Compound	Symmetry	System	Functional	Remark	Result
SrRhAuGa2	P4/nmm	neutral Sr vacancy, 30-atom cell, from the pure elements	MACE-MPA-0 (machine-learned potential)	-	defect formation energy 3.10 eV
InSeO3F	P-1	(001) surface, 13.0 Å film	HSE06	-	ionization energy 7.96 eV
(110)-oriented FeCo$_{4}$Al$_{5}$ surface	P4/mmm	6.0 Å thick film	r2SCAN	doubtful	work function 4.81 eV
Pb$_{6}$SnTe$_{7}$	R$\bar{3}$	substitutional P on the Te site (PTe) (next to 5 Pb and 1 Sn), sublattice concentration 1/14	r2SCAN	doubtful	substitution energy 1.34 eV
Mg$_{2}$RuCoSb$_{2}$	C2/c	neutral Mg antisite on the Co site (MgCo), supercell of 24 atoms	PBEsol	-	density of states within about 0.4 eV of the Fermi level 0.567 states/eV per atom; spin polarisation near the Fermi level -0.66 %; net spin moment of the cell 0.469 μB; largest spin moment on one atom 0.271 μB
MgAu$_{7}$Al$_{2}$	Fmmm	substitutional Li on the Au site (LiAu) (11-fold site), sublattice concentration 1/21	PBEsol	-	lattice constant a 6.039 Å; lattice constant b 6.006 Å; lattice constant c 19.38 Å; mean distance from the doped site to its 11 nearest neighbours 2.860 Å; change in volume per atom -0.194 %
Hg$_{2}$Zn$_{4}$S$_{3}$Se$_{3}$	P3m1	substitutional Cd on the Hg site (CdHg) (site 2 of 2), sublattice concentration 1/8	BEEF-vdW	-	calculated widest gap near the Fermi level 0.545 eV; calculated gap between filled and empty levels 0.545 eV
(110)-oriented Zn$_{2}$OS surface	I$\bar{4}$2d	7.0 Å thick film	HSE06	-	ionization energy 6.69 eV
Pb6SSe2Te3	P3m1	In substituting for Pb (site 1 of 6), 1 in 18	LDA	doubtful: the moment doesn't fit the electron count, so bands are partly filled on this k-mesh	calculated widest gap near the Fermi level 0.228 eV; calculated gap between filled and empty levels 0.000 eV
TaPd$_{2}$Au	Fmmm	-	BEEF-vdW	-	density of states within about 0.4 eV of the Fermi level 0.635 states/eV per atom
(111)-oriented L12 Mn$_{3}$Sb surface	Pm$\bar{3}$m	6.5 Å thick film	r2SCAN	-	density of states within about 0.2 eV of the Fermi level 0.857 states/eV per atom; spin polarisation near the Fermi level -46.68 %; largest spin moment on one atom 3.826 μB
(110)-oriented V$_{8}$Au surface	I4/mmm	6.3 Å thick film	PBEsol	-	work function 4.75 eV